First-principles data

We ran DFT-r2SCAN on Mg₄Ga (#74) and found that its absorption of a small sphere in water (400 to 700 nm) is 5.2 μm²/μm³ and its absorption of a small sphere in water (700 to 1350 nm) is 1.7 μm²/μm³.